tetragonal P42/nmc Hf0.5Zr0.5O2 with Sr substituting 3.12% of the cation sites and charge-compensating vacancies on 1.56% of the O sites, film constrained in plane to the (001) net of the polar phase, biaxially strained by -1%, own lowest-energy orientation, alloy modeled by one Zr16Hf15SrO63 SQS; HSE06 on r²SCAN+rVV10 geometries (remark: not checked against measurements); calculated band gap (counting any defect levels): 5.66 eV
LaNi4B (P6/mmm), at the r2SCAN equilibrium geometry; r²SCAN + Boltzmann transport with a constant mean free path (remark: this method missed its lab check; so anisotropic that a polycrystal's value can lie far from the mean); ordinary weak-field Hall coefficient at 295 K (negative if electron-like) (field along a): 1.73 ×10⁻¹⁰ m³/C; ordinary weak-field Hall coefficient at 295 K (negative if electron-like) (field along c): 5.34 ×10⁻¹⁰ m³/C; ordinary weak-field Hall coefficient at 295 K (negative if electron-like) (averaged over directions): 2.93 ×10⁻¹⁰ m³/C
monoclinic HfO2 (P21/c), vacancy of O next to a vacancy of O, charge -3, spin 1/2, on the O site with 4 Hf at a mean 2.20 Å and the O site with 4 Hf at a mean 2.20 Å, about Ci symmetry, nucleus: O with 3 Hf at 2.03 to 2.15 Å, 3.58 Å from the atom with the most spin, mean of 2 alike; r²SCAN on HSE06 geometries (remark: in a test radical the isotropic part was over 25% off the all-electron value); isotropic ¹⁷O hyperfine coupling a: -3.68 MHz; axial ¹⁷O hyperfine coupling b (A∥ = a + 2b): -0.69 MHz
[Pb(NH3)(H2O)5]²⁺ complex in water, pentagonal pyramidal, singlet; B3LYP-D4/C-PCM with 12 explicit outer waters; mean bond length from Pb to ammonia: 2.453 Å; mean bond length from Pb to water: 2.706 Å; number of hydrogen bonds donated to the outer waters: 10; number of hydrogen bonds accepted from the outer waters: 5
low-density non-crystalline InGaZnO4 (mass density 5.53 g/cm³), Zn atom (bonded to 4 O; 3.39 Å from the defect) at interstitial H (charge -1; as H on metal; nearest metals Ga at 1.5 Å, Ga at 2.5 Å, Ga at 2.6 Å, Zn at 3.2 Å and Ga at 3.4 Å); r2SCAN meta-GGA (remark: not checked against measurements; a learned potential made the glass; usually not the lowest form at this charge; includes a lasting rearrangement of the glass; without the cell's charged background, about 0.2 eV higher per unit of positive charge; with the core hole its sign may differ); initial-state Zn 1s binding-energy shift (relative to its element's mean in the defect-free film): 0.01 eV; initial-state Zn 1s binding-energy shift (relative to the same atom without the defect): -0.01 eV
the reaction Mo(N(CH3)2)2* + O* → Mo(CH3NCH2)(N(CH3)2)* + OH* on Mo(111); optB88-vdW//rev-vdW-DF2 (remark: this method puts whole depositions too far uphill); reaction energy (each species adsorbed separately): 0.54 eV
wurtzite AlN with 2.08% Ti on the cation sublattice and 2.08% C on the anion sublattice, unstressed, disorder represented by a single Al47TiCN47 quasirandom cell; HSE06 hybrid DFT (remark: the same calculation in r2SCAN+rVV10 missed its lab check); optical permittivity perpendicular to c: 4.22; optical permittivity along c: 4.48
Sn-site Ge in free-standing 1T-SnS2 single layer; HSE06 hybrid DFT (remark: such values missed their lab check); transition level above valence band (-1/-2): 3.12 eV; transition level below conduction band (-1/-2): -0.59 eV; transition level relative to the vacuum level (-1/-2): -4.32 eV; transition level above valence band (+2/0): 0.38 eV; transition level below conduction band (+2/0): 2.15 eV; transition level relative to the vacuum level (+2/0): -7.06 eV
a-InGaZnO (In:Ga:Zn = 2:1:2), Ga atom (neighbours O at 1.78, 1.84, 1.85 and 1.86 Å; nearest metal Zn at 2.81 Å), pristine, quenched model 4; HSE06 ΔSCF on r²SCAN geometries (remark: not checked against measurements; a learned potential made the glass); core-level Ga 2p binding-energy shift (relative to its element's mean in the defect-free film): -0.23 eV
Ir(111) clean surface, reaction Ru(EtCp)2 → C14H17Ru* + H* (dissociative adsorption), in-plane supercell area 1.02 nm²; RPBE//r²SCAN+rVV10 (remark: not checked against measurements; other bonds change too); reaction energy (from the separated reactants to the product): 1.52 eV
clean Ru(0001) surface, reaction TaCl5 → TaCl4* + Cl* at a full inhibitor layer of aniline (bound by aniline → C6H6N* + ½ H2; 1.9 per nm²), less one molecule per cell,, surface cell area 1.57 nm², p = 10 Pa; transition-state theory on rev-vdW-DF2//r²SCAN+rVV10 (remark: not checked against measurements; with estimated vibrations); Arrhenius activation energy of the reaction from the adsorbed state (400 °C): 0.39 eV; log10 of the rate constant of the reaction from the adsorbed state in s⁻¹ (400 °C): 10.3; log10 of the reverse rate constant in s⁻¹ (400 °C): 6.4; log10 of the forward rate per site in s⁻¹, ignoring the reverse reaction (400 °C): 4.0
amorphous SiO2 with one OH group per six Si atoms (Si36O75H6 model), reaction Si-O + HF → Si-F + H-O of one molecule with one Si-O bond, single reaction site picked for a low TS: breaking bond 1.61 Å, first shell of attacked Si 4 O, first shell of leaving O 2 Si, angle at leaving atom 130°; PBE0-D3(BJ) on r²SCAN+rVV10 geometries (remark: the glass is a bond-switching model); calculated gap of the cell at Γ (before the molecule comes): 8.32 eV; calculated gap of the cell at Γ (with the molecule beside it, before it reacts): 8.22 eV
oxygen vacancy with 2 incorporated hydrogen atoms near the interface of amorphous HfO2 on amorphous InGaZn4O7, at a depth of 0.2 Å in amorphous HfO2 from interface 1; HSE06 hybrid DFT (remark: one site in one model); net spin moment (charge state +1): 1 μB; largest Hirshfeld spin of one atom, on H (charge state +1): 0.17 μB
amorphous ZrO2 film with TiN(001) top and bottom electrodes and 5.2 × 10¹⁴ cm⁻² of extra oxygen, mean line of the regular Zr atoms 3 to 5.5 Å from the metal in the amorphous ZrO2 in a stack; PBEsol ΔSCF on r²SCAN geometries (remark: one small model of the interface; the oxide's binding energies are probably too high); difference of the Zr 3d binding energy from that of gaseous ZrF4 (the solid's counted from the Fermi level, and the gas's from the vacuum level): -9.11 eV
2×1 Si(001) surface (clean except at the reaction site), band of the Ge-Si stretch of SiH bonded to Ge and two Si (mixed with the motion of the slab's own bonds; one mode per cell) at the reacting site after the step SiH2* → SiH* + H* (bridging neighbouring atoms of two dimers in one row (Si and Ge)), 2.4 nm² per periodic cell; rev-vdW-DF2 (remark: the product may have lower forms; less sure, as it couples to atoms that were held); harmonic wavenumber: 293 cm-1
zinc-blende CdS (F-43m), Ta on Cd's site; HSE06 hybrid DFT (remark: a further charge may be stable); highest stable charge: 3 e; lowest stable charge: 0.00 e